Calculated properties

CaPd4O8 in R-3m / DFT-LDA / DOS near E<sub>F</sub> (about ±0.4 eV): 0.762 states/eV per atom
CuCoRu<sub>6</sub> in Pm-3 / r2SCAN meta-GGA / unit-cell edge length a: 4.746 angstrom / mass per unit volume: 11.32 g/cm³ / average nearest-neighbor distance: 2.443 angstrom
aluminum trichloride in R-3, no. 148 / HSEsol / computed smallest direct gap: 6.794 eV
Ti<sub>2</sub>Hf<sub>3</sub>C<sub>2</sub>N<sub>3</sub> in R3m / MACE-MPA-0 (machine-learned potential) / G<sub>Hill</sub>: 170.2 GPa / Young's modulus (Voigt–Reuss–Hill average): 418.2 GPa / elastic stiffness coefficient c<sub>11</sub>: 499.8 GPa / elastic stiffness coefficient c<sub>12</sub>: 149.2 GPa / elastic stiffness coefficient c<sub>13</sub>: 144.6 GPa / elastic stiffness coefficient c<sub>33</sub>: 436.7 GPa
Ti<sub>2</sub>Si<sub>2</sub>O<sub>7</sub> in C2/m, constrained to the Sc<sub>2</sub>Si<sub>2</sub>O<sub>7</sub> lattice / HSE06 hybrid DFT (remark: doubtful) / computed energy gap: 2.53 eV
InScO<sub>3</sub> in P2/m, constrained to the GaInO<sub>3</sub> lattice / HSE06 hybrid DFT / computed smallest direct gap: 2.979 eV
La3Mn2N3P2 in I4/mmm / HSE06 hybrid DFT / magnetization M: 0.39 μ_B/atom
CdMg<sub>2</sub>S<sub>2</sub>Te in Cmc2<sub>1</sub>, under biaxial strain of +4.5% in the (001) plane, other dimensions fixed / HSE06 hybrid DFT / computed energy gap: 2.64 eV
ZnCu<sub>2</sub>Zr<sub>5</sub> in I4/mmm / PET-OMat-S (machine-learned potential) / elastic stiffness coefficient c<sub>44</sub>: 52.47 GPa / ν<sub>VRH</sub>: 0.324 / longitudinal sound speed in the polycrystalline material: 4.576 km/s / shear sound speed (polycrystalline): 2.336 km/s / Debye temperature from elastic constants: 291.9 K
B2 MoW, under biaxial strain of +2% in the (001) plane, other dimensions fixed / DFT (PBEsol) / frequency of the lowest Γ-point optical mode (negative values denote imaginary frequencies): 170.1 cm⁻¹
SbNO in Cc / DD-r2SCANH / computed smallest direct gap: 4.011 eV
PtS<sub>2</sub>F<sub>2</sub> in C2/m, under 1.5 GPa / r2SCAN+rVV10 / unit-cell edge length a: 6.948 angstrom / b: 3.133 angstrom / cell length c: 8.540 angstrom / mass per unit volume: 5.581 g/cm³ / average nearest-neighbor distance: 1.964 angstrom / minimum first-shell coordination distance d<sub>min</sub> of Pt: 2.021 angstrom
C<sub>12</sub>H<sub>16</sub>NiO<sub>2</sub>Te<sub>8</sub> in P-1 / rVV10 / computed energy gap: 0.00 eV
Mg<sub>4</sub>La<sub>3</sub>Sr in I4<sub>1</sub>/amd / PET-OMat-S (machine-learned potential) / total energy with respect to the P4/mmm-ordered phase: -0.192 meV/atom
C<sub>10</sub>H<sub>10</sub>F<sub>6</sub>BrN<sub>2</sub>P in C2/m / DFT-LDA / reciprocal of the direction-averaged inverse hole effective mass: 2.525 m₀
C18H10Cl2O2S2 in P-1, at 2 GPa / r2SCAN+D4 (remark: doubtful) / reciprocal of the direction-averaged inverse hole effective mass: 3.662 m₀